{"formula": "(101) surface of α-cristobalite SiO2 with 4.9 Q³ silanols/nm²", "case": "band of the Si-O stretch of OH bonded to Hf and Si (one mode per cell) at the reacting site after the step O-HfI3* + NH3 → O-HfI2(NH2)* + HI (earlier: HfI4 binds at O-H and loses I as HI), 1.6 nm² per periodic cell", "xc": "GGA-PBEsol", "remark": "such values missed their lab check in r2SCAN+rVV10; another conformer than in r2SCAN+rVV10; the product may have lower forms", "harm. freq. [cm-1]": 804}
{"formula": "Mo(110) (clean)", "case": "band of the umbrella of CH3 bonded to O (one mode per cell) at the reacting site before the step OMe* → H2C=O* + H* (earlier: OMe is adsorbed alone), 1.1 nm² per periodic cell", "xc": "r2SCAN+rVV10", "remark": "such values missed their lab check in r2SCAN+rVV10", "harm. freq. [cm-1]": 1442, "ω_harm (D in place of H) [cm-1]": 1084}
{"formula": "Ge(100)-2×1 saturated with one SH and one H per dimer (SH groups aligned on one side of the row)", "case": "band of the S-H stretch of weakly hydrogen-bonded SH bonded to Ge (the higher in wavenumber of 2 such; one mode per cell) at the reacting site after the step S-H* + Hf(NMe2)4 → S-Hf(NMe2)3* + HNMe2, 1.3 nm² per periodic cell", "xc": "r2SCAN+rVV10", "remark": "the product may have lower forms", "harm. freq. [cm-1]": 2606, "ω_harm (D in place of H) [cm-1]": 1871}
{"formula": "hydroxyl-terminated monoclinic HfO2(-111) with 2.3 terminal and 2.3 bridged OH per nm²", "case": "band of the O-H stretch of hydrogen-bonded OH bonded to two Hf (one mode per cell) at the reacting site after the step O-H* + HfCp2Cl2 → O-Hf(C5H5)2Cl* + HCl, 1.3 nm² per periodic cell", "xc": "r2SCAN+rVV10", "remark": "such values missed their lab check in r2SCAN+rVV10; the product may have lower forms", "harm. freq. [cm-1]": 3418, "ω_harm (D in place of H) [cm-1]": 2490}
{"formula": "monoclinic ZrO2", "sg": "P21/c", "case": "Si on Zr's site next to Si on Zr's site, charge +1, C1 symmetry, local vibrational mode: the 2nd highest of 3", "xc": "r²SCAN", "remark": "its lab check passed, but had no case like this", "harm. freq. [cm-1]": 901, "harmonic vibrational frequency (72-site supercell, single k-point) [cm-1]": 900, "mode wavenumber in the harmonic approximation when both Si atoms in the defect are ³⁰Si rather than ²⁸Si [cm-1]": 887}
{"formula": "gallium(III) nitride (GaN)", "case": "Si_Ga-N_i associate, charge +1, Cs symmetry, local vibrational mode: the 8th highest of 11, in a phonon gap", "xc": "r²SCAN", "remark": "its lab check passed, but had no case like this", "harm. freq. [cm-1]": 484, "ν̃_harm (¹⁴N → ¹⁵N at the defect's N) [cm-1]": 480, "wavenumber ν̃ in the harmonic approximation (Si-30 replacing Si-28 on the defect's Si site) [cm-1]": 483}
{"formula": "hydroxylated (0001) surface of α-Al2O3 at a bridging OH coverage of 15.3 nm⁻²", "case": "band of the antisymmetric C-H stretch of CH3 bonded to C (mixed with the antisymmetric C-H stretch of CH2 bonded to C and Zn; 2 modes per cell) at the reacting site after the step O-SiMe3* + ZnEt2 → O-ZnEt* + SiMe3Et (earlier: SiMe3(NMe2) binds at O-H and loses NMe2 as HNMe2), 1.4 nm² per periodic cell", "xc": "rev-vdW-DF2", "remark": "such values missed their lab check in r2SCAN+rVV10; the product may have lower forms", "intensity-weighted band center in the harmonic approximation [cm-1]": 2953}
{"formula": "p(2×2) asymmetric-dimer phase of bare Si(100)", "case": "gain peak (mostly the antisymmetric deformation of CH3 bonded to N) in the infrared difference spectrum (after less before, reacting groups only, field normal to the surface, 20 cm-1 line width) of the step HfCp(NMe2)3 → Hf(C5H5)(NMe2)2* + NMe2*, 1.2 nm² per periodic cell", "xc": "r2SCAN+rVV10", "remark": "the product may have lower forms", "harm. freq. [cm-1]": 1466}